C2As2Te [P-3m1], ultrathin sheet, 1 layer by PBEsol+D3(BJ) -> density of states within about 0.2 eV of the Fermi energy 0.230 states/eV per atom
Ti2CN [P4/mmm], (110) surface, 4.3 Å film by PBE -> density of states within about 0.2 eV of the Fermi energy 0.392 states/eV per atom
W2Hf2N5(010) surface [C2/m], 8.5 Å film by rev-vdW-DF2 -> density of states within about 0.2 eV of the Fermi energy 0.254 states/eV per atom
β-AlNi(110) surface, 12.1 Å film by LDA -> density of states within about 0.2 eV of the Fermi energy 0.425 states/eV per atom
Ag3Au(001) surface [Pmmn], 5.0 Å film by PBEsol (remark: doubtful: the k-mesh, or the interpolation on it, may be too coarse) -> density of states within about 0.2 eV of the Fermi energy 0.295 states/eV per atom
NbHf2N3 [Immm] by PBEsol -> density of states within about 0.2 eV of the Fermi energy 0.308 states/eV per atom
ScSbSTe2 [R3m] by PBE+D3(BJ) (remark: doubtful) -> density of states within about 0.2 eV of the Fermi energy 0.019 states/eV per atom
V2C(10-10) surface [P-3m1], 12.4 Å film by LDA -> density of states within about 0.2 eV of the Fermi energy 0.805 states/eV per atom
Si3CGe2 [Imm2], (100) surface, 5.4 Å film by PBE -> density of states within about 0.2 eV of the Fermi energy 0.387 states/eV per atom
zinc blende NbN(110) surface, 6.7 Å film by LDA -> density of states within about 0.2 eV of the Fermi energy 0.233 states/eV per atom
Pt2ThSi2(100) surface [P4/nmm], 4.3 Å film by r2SCAN -> density of states within about 0.2 eV of the Fermi energy 0.705 states/eV per atom
AuMg3(0001) surface [P63/mmc], 17.0 Å film by r²SCAN+rVV10 (remark: doubtful) -> density of states within about 0.2 eV of the Fermi energy 0.329 states/eV per atom